Calculated properties

Crystal, Space group, Case, Functional, Remark, Result
RbMoO₆I, Pna2₁, Rbᵢ, r2SCAN with HSE06 band edges, further charges may be stable, (1+/0) level relative to the valence band maximum 2.88 eV; (1+/0) level's depth below the conduction band minimum 0.88 eV
alpha-Al₂O₃, -, Fe_Al, HSE06, shallow levels aren't counted, most positive stable charge state 2 e; most negative thermodynamically stable charge state -2 e
clinopyroxene ZnSiO₃, C2/c, "(110) face, outermost layer O, subsurface Zn, from the bulk band edges", r²SCAN, -, ionization potential 8.3 eV
monoclinic HfO₂, -, "diffusion of interstitial F, q = -1", RPA+ on r2SCAN's orbitals, this method missed its lab check, migration barrier in the (1 0 0) plane 1.65 eV